Compound & Symmetry & Method & Absorption cross section per particle volume (C_abs/V) for a small sphere immersed in water, 400 to 700 nm [μm²/μm³] & Absorption cross section per particle volume (C_abs/V) for a small sphere immersed in water, 700 to 1350 nm [μm²/μm³] \\
\hline
La2RhPtZn4 & Amm2 & r2SCAN meta-GGA & 15 & 6.3 \\
FeCr3Ta4 & Pmmm, No. 47 & r2SCAN meta-GGA & 8.5 & 5.0 \\
Zn3Ag2Ba3 & Cmcm, No. 63 & r2SCAN meta-GGA & 42 & 5.3 \\
Nb10Ge7 & P-31m, No. 162 & r2SCAN meta-GGA & 13 & 4.6 \\
AlRh2TiLa & I-4m2, No. 119 & r2SCAN meta-GGA & 12 & 5.8 \\
RhBa2SbN & P4/mmm, No. 123 & r2SCAN+rVV10 & 22 & 5.1 \\
Rh4RuSc5 & P4/mmm, No. 123 & r2SCAN meta-GGA & 21 & 5.3 \\
Ni2La2Ge & Immm, No. 71 & r2SCAN meta-GGA & 13 & 4.4 \\
Ca2ScHfBi4 & P2/m & r2SCAN+rVV10 & 15 & 6.3 \\
Ti4Rh2N & Fd-3m & r2SCAN meta-GGA & 9.5 & 4.8 \\
SnAl4Y & F-43m, No. 216 & r2SCAN meta-GGA & 8.1 & 2.0 \\
Sr2Ag3AuAl4 & P-4m2 & r2SCAN meta-GGA & 29 & 4.3 \\
SnHf4C2Sb & P-6m2, No. 187 & r2SCAN meta-GGA & 16 & 5.8 \\
Hf2AgC & Cmcm & r2SCAN meta-GGA & 19 & 5.8 \\
MnMgSc2C & P4/mmm, No. 123 & r2SCAN meta-GGA & 18 & 5.7 \\
ZnV5 & C2/m, No. 12 & r2SCAN meta-GGA & 11 & 4.0 \\
Mg6Cu2Ag & Immm & r2SCAN meta-GGA & 10 & 1.6 \\
SmPdP & P63/mmc & r2SCAN meta-GGA & 16 & 3.2 \\
Cu5RhSc6 & Cmmm, No. 65 & r2SCAN meta-GGA & 26 & 7.9 \\
Hf4CAs2N & P-3m1 & r2SCAN meta-GGA & 15 & 5.7 \\
Al11RuLa & C2/m, No. 12 & r2SCAN meta-GGA & 10 & 2.7 \\
Zn3AuBa4 & Pmm2, No. 25 & r2SCAN meta-GGA & 36 & 6.4 \\
AlAuCa & P4/nmm, No. 129 & r2SCAN meta-GGA & 19 & 5.2 \\
CuRu5Sc6 & Immm, No. 71 & r2SCAN meta-GGA & 16 & 7.2 \\